Computed values

Calculations on Rb3Mn2F9 (No. 5) with r²SCAN+U+rVV10 yield a density ρ of 4.04 g/cc and an energy above the lowest-energy combination of other phases of 54 meV per atom.